DFT results

With PET-OMAD-S (machine-learned potential), we obtain for ordered Zr0.5Ti0.5PdSi2 (space group Pm, #6) (+2% biaxial strain in the (100) plane) a V/N of 15.6 Å³/atom.